transition-state theory on PBEsol with r²SCAN+rVV10's prefactor run on one Ir adatom on the Cu(110) surface biaxially compressed by 1.5% (remark: not checked against measurements; the adatom is metastable, as it's lower once it enters or rearranges the surface) finished: hop frequency per pathway in the second easiest direction at 25 °C = 2.1e-33 s⁻¹, hop frequency per pathway in the second easiest direction at 100 °C = 2.6e-24 s⁻¹, hop frequency per pathway in the second easiest direction at 250 °C = 6.2e-14 s⁻¹, hop frequency per pathway in the second easiest direction at 400 °C = 3.5e-08 s⁻¹
transition-state theory on PBEsol with r²SCAN+rVV10's prefactor run on single H adatom on clean GaN(101̄0) (remark: the same calculation in r2SCAN+rVV10 missed its lab check on barriers) finished: hop frequency per pathway in the second easiest direction at 25 °C = 3.5e-23 s⁻¹, hop frequency per pathway in the second easiest direction at 100 °C = 5.4e-16 s⁻¹, hop frequency per pathway in the second easiest direction at 250 °C = 9.4e-08 s⁻¹, hop frequency per pathway in the second easiest direction at 400 °C = 0.0037 s⁻¹
transition-state theory on RPBE with PBEsol's prefactor run on a single Ir adatom on W(211) (remark: the same calculation in r2SCAN+rVV10 missed its lab check on barriers) finished: hop frequency per pathway in the second easiest direction at 25 °C = 3.8e-09 s⁻¹, hop frequency per pathway in the second easiest direction at 100 °C = 4.9e-05 s⁻¹, hop frequency per pathway in the second easiest direction at 250 °C = 2.4 s⁻¹, hop frequency per pathway in the second easiest direction at 400 °C = 940 s⁻¹
transition-state theory on r²SCAN+rVV10 run on a single Au adatom on bare AlN(10-10) (remark: this method missed its lab check on barriers) finished: hop frequency per pathway in the second easiest direction at 25 °C = 0.82 s⁻¹, hop frequency per pathway in the second easiest direction at 100 °C = 280 s⁻¹, hop frequency per pathway in the second easiest direction at 250 °C = 220000 s⁻¹, hop frequency per pathway in the second easiest direction at 400 °C = 9e+06 s⁻¹
transition-state theory on RPBE with r²SCAN+rVV10's prefactor run on one Cu adatom on O/Mo(110) (θ_O = 0.5 ML, 2×1 order, O in threefold hollows) (remark: the same calculation in r2SCAN+rVV10 missed its lab check on barriers) finished: hop frequency per pathway in the second easiest direction at 25 °C = 2.3e-10 s⁻¹, hop frequency per pathway in the second easiest direction at 100 °C = 5.4e-06 s⁻¹, hop frequency per pathway in the second easiest direction at 250 °C = 0.52 s⁻¹, hop frequency per pathway in the second easiest direction at 400 °C = 300 s⁻¹